First-principles data

Si$_2$AsNO (space group P2$_1$, #4) by r2SCAN => reciprocal of the direction-averaged inverse hole effective mass 1.221 m_e, median optical transition energy E$_{med}$ 6.222 eV
InRbP (space group C2/m, #12) by PBEsol => reciprocal of the direction-averaged inverse hole effective mass 0.486 m_e, arithmetic mean of the Voigt and Reuss shear moduli 19.47 GPa, Hill Young's modulus E$_H$ 47.62 GPa, polycrystalline Poisson's ratio ν (Hill average) 0.223, longitudinal sound speed in the polycrystalline material 3.463 km/s
Sn$_3$GeSSe$_7$ (space group Cm, #8) by r²SCAN+D3(BJ) (remark: doubtful) => reciprocal of the direction-averaged inverse hole effective mass 0.411 m_e
SnBa$_2$Te$_3$ (space group P-3m1, #164) by LDA (remark: doubtful) => reciprocal of the direction-averaged inverse hole effective mass 0.648 m_e
Al$_2$HgTe$_2$Se$_2$ (space group P1, #1) by r2SCAN (remark: doubtful) => reciprocal of the direction-averaged inverse hole effective mass 0.888 m_e
HfSeHBr (space group R3m), sheet, 2 layers by BEEF-vdW => reciprocal of the direction-averaged inverse hole effective mass 0.576 m_e
TiHf$_3$S$_5$Se$_3$ (space group Cm, #8), 2D slab, 1 ML by mBEEF => reciprocal of the direction-averaged inverse hole effective mass 0.306 m_e
CaPtO3 (space group P6322) by PBEsol (remark: doubtful) => reciprocal of the direction-averaged inverse hole effective mass 2.276 m_e
HfS6SnTi (space group Cm) by TM => reciprocal of the direction-averaged inverse hole effective mass 0.892 m_e, median optical transition energy E$_{med}$ 3.650 eV
AuAsO$_4$ (space group I-4, #82) by TASK (remark: doubtful) => reciprocal of the direction-averaged inverse hole effective mass 4.056 m_e
MgCaSrPSb (space group Cmc2$_1$, #36) by PBEsol => reciprocal of the direction-averaged inverse hole effective mass 0.439 m_e
BiMoF$_6$ (space group R-3, #148) by r2SCAN (remark: doubtful) => reciprocal of the direction-averaged inverse hole effective mass 3.282 m_e
Ag2Ga2GeO6 (space group C2/m) by PBEsol => reciprocal of the direction-averaged inverse hole effective mass 1.818 m_e, arithmetic mean of the Voigt and Reuss shear moduli 37.03 GPa, Hill Young's modulus E$_H$ 100.8 GPa, highest Γ-point phonon frequency of the simulation cell 651.2 1/cm, polycrystalline Poisson's ratio ν (Hill average) 0.361, longitudinal sound speed in the polycrystalline material 5.226 km/s
berndtite (SnS$_2$) (space group P-3m1, #164) by PBEsol+D3 => reciprocal of the direction-averaged inverse hole effective mass 0.561 m_e
Zn$_2$CaRb$_2$Se$_4$ (space group C2/m, #12) by PBEsol+D3(BJ) (remark: doubtful) => reciprocal of the direction-averaged inverse hole effective mass 0.800 m_e
Be$_2$SrP$_2$ (space group I4/mmm, #139) by r2SCAN => reciprocal of the direction-averaged inverse hole effective mass 0.251 m_e
NaGeP (space group P6$_3$mc, #186) by r²SCAN+rVV10 => reciprocal of the direction-averaged inverse hole effective mass 0.434 m_e
LaAlF6 (space group Fm-3m) by HISS (remark: doubtful) => reciprocal of the direction-averaged inverse hole effective mass 5.970 m_e
HgCaSrAs$_2$ (space group Cmc2$_1$, #36) by r2SCAN => reciprocal of the direction-averaged inverse hole effective mass 0.172 m_e
Bi$_2$ScSbTe$_6$ (space group Pm, #6), 2D slab, 1 ML by LDA => reciprocal of the direction-averaged inverse hole effective mass 0.573 m_e
ScInAl2N4 (space group C2/m) by PBEsol (remark: doubtful) => reciprocal of the direction-averaged inverse hole effective mass 0.529 m_e
MnCa$_2$I$_6$ (space group P-31m, #162) by r²SCAN+rVV10 (remark: doubtful) => reciprocal of the direction-averaged inverse hole effective mass 1.084 m_e
Ga$_4$Au$_2$AgCuO$_8$ (space group C2/m, #12) by PBEsol => reciprocal of the direction-averaged inverse hole effective mass 0.370 m_e, arithmetic mean of the Voigt and Reuss shear moduli 59.44 GPa, Hill Young's modulus E$_H$ 159.3 GPa, highest Γ-point phonon frequency of the simulation cell 679.5 1/cm, energy of mixing ΔE$_{mix}$ (reference states: AgAu$_3$Ga$_4$O$_8$ and Cu$_3$AgGa$_4$O$_8$, both in space group R-3m) 1.149 meV atom⁻¹, polycrystalline Poisson's ratio ν (Hill average) 0.340
At2BrCl5 (space group Cm) by rVV10 => reciprocal of the direction-averaged inverse hole effective mass 1.158 m_e, arithmetic mean of the Voigt and Reuss shear moduli 4.75 GPa, Hill Young's modulus E$_H$ 12.85 GPa, highest Γ-point phonon frequency of the simulation cell 284.2 1/cm, energy of mixing ΔE$_{mix}$ (reference states: AtCl$_3$ and AtBr$_3$, both in space group Cmc21) 7.264 meV atom⁻¹, polycrystalline Poisson's ratio ν (Hill average) 0.354